Calculated properties

- Mg2VWO6 (P1): r2SCAN+U total magnetic moment per atom 0.3 μB per atom
- Ba₂Ca(PO₄)₂ (C2/m): r2SCAN total magnetic moment per atom 0.0 μB per atom
- KAgNiF₆ (F4̄3m): r2SCAN+U average volume per atom 15 Å3/atom
- HfFe₂Be₃ (P6/mmm): r2SCAN average volume per atom 12 Å3/atom
- CoTeBr (P3m1): PBE average volume per atom 28 Å3/atom
- Ba₂FeTiO₆ (R3̄m): r2SCAN mass density 5.90 g/cm³, energy above the convex hull of competing phases 0 meV atom⁻¹, crystal binding energy relative to isolated atoms 5.88 eV per atom
- LaFe4P2 (P42/mnm): r2SCAN mass density 6.73 g/cm³, energy above the convex hull of competing phases 109 meV atom⁻¹, crystal binding energy relative to isolated atoms 4.76 eV per atom, density of states at the Fermi energy 0.49 per eV per atom
- Cd₄GaSbTe₄ (R3m): r2SCAN+D3 energy above the convex hull of competing phases 30 meV atom⁻¹
- LiBa4B3N6 (R3m): HSE06 calculated energy band gap 3.2 eV
- SrFe2F6 (Fddd): r2SCAN+U average volume per atom 15 Å3/atom
- Na₂AgSb (Cmcm): PBE ΔHf -0.4 eV per atom
- CaIr2H4 (I41/a): r2SCAN average volume per atom 10 Å3/atom
- BSe (R3̄m): r2SCAN average volume per atom 17 Å3/atom
- NiOs₂Ir₂ (I4/mmm), spin-restricted: r2SCAN mass density 20.35 g/cm³, crystal binding energy relative to isolated atoms 6.97 eV per atom, density of states at the Fermi energy 1.019 per eV per atom
- K₂CS₃·2H₂O (P1): derived from G0W0 from HSE06 band gap increase from HSE06 to G0W0 1.66 eV
- Li₄VCl₆F (F4̄3m): r2SCAN+U (remark: the magnetic order is undecided) highest magnetic moment on any atom 1.76 μB, saturation magnetization 0.09 T, magnetic energy difference ΔE = E_other − EFM (lowest-energy other order) 0.0 meV per magnetic atom